Q: What does rev-vdW-DF2//r2SCAN+rVV10 give for the etch step (*Ge)(*GeH)2Ge• + Br2(g) → (*Ge)(*GeH)2GeBr + Br(g) (the dangling bond taking Br from Br2) on H-terminated Ge(110) (one H per surface Ge atom) (A_cell = 1.36 nm²) (remark: r2SCAN+rVV10 missed its lab check on barriers; no saddle was found; semilocal DFT tends to lower or remove radicals' barriers; the barrier from the intact adsorbed state is unknown)?
A: The overall Ea (max. rise from any state to a later one, incl. desorption) is 0.92 eV.

Task: estimate the RPBE//rev-vdW-DF2 result for an adlayer of NH2 on Al-terminated Ni2Al3(10-11) (1.21 nm² cell) (remark: not checked against measurements; the surface itself rearranges; at best metastable in rev-vdW-DF2; may be far too high, as forms that rebuild the surface were set aside).
Answer: E_f per adsorbate at 14.1 nm⁻² (average, referenced to NH3(g) and H2(g)) 0.06 eV

Task: estimate the r2SCAN ΔSCF on r2SCAN+rVV10 geometries result for a Pt atom (in a molecule with no bond to the surface; bonded to 8 C) of intact adsorbed Pt(MeCp)Me3 on bare NiAl(110) (coverage 1.08 per nm²) (remark: not checked against measurements; less sure for a transition metal in a compound).
Answer: initial-state part of the Pt 4f7/2 shift (relative to Pt bonded to 8 C in gaseous Pt(MeCp)Me3, after adding the adsorbate-free surface's work function) 0.70 eV

Q: What does DD-r2SCAN give for the Ga-Sc pair (GaMg–ScMg) in B1 magnesium oxide (minimum-energy configuration at every charge state) (remark: not checked against measurements)?
A: The P_min (q = 0), lowest principal value of the elastic dipole tensor Pij (P > 0 for expansion) is 10.9 eV, the intermediate principal elastic dipole component, charge 0 (sign convention: positive = expansive) is 16.2 eV and the maximum eigenvalue of the elastic dipole tensor Pij for q = 0 (positive = expansive) is 22.1 eV.